First-principles data

According to DFT-LDA, rhombohedral Al5N2As2Sb in R3m, no. 160 (remark: doubtful) has a DOS within ~0.2 eV of EF of 0.188 states/eV per atom.
According to r2SCAN+SOC, orthorhombic TaNb4Mo in Cmmm, no. 65 ([100] axis strained uniaxially by -1%) has a DOS within ~0.2 eV of EF of 1.172 states/eV per atom.
According to DFT-LDA, rock-salt titanium(III) nitride in Fm-3m, no. 225 has a DOS within ~0.2 eV of EF of 0.389 states/eV per atom, a ⟨vF⟩ of 7.491 10⁵ m/s, a shear modulus (VRH average) of 210.4 GPa, an isotropic Young's modulus in the Voigt–Reuss–Hill (VRH) scheme of 518.0 GPa, a C11 of 688.8 GPa and a C12 of 137.4 GPa. Experiment gives TiN (Fm-3m) a shear modulus of 210 GPa (polycrystal, 298 K), a Young's modulus of 450 GPa (298 K), a C11 of 625 GPa (cubic) and a C12 of 171 GPa (cubic).
According to r2SCAN+SOC, orthorhombic HfCoZn in Cmcm, no. 63 ([100] axis strained uniaxially by +1.5%) has a DOS within ~0.2 eV of EF of 0.501 states/eV per atom, a strain energy of 1.573 meV per atom and an applied uniaxial stress (σ > 0 for tension) of 2.369 GPa.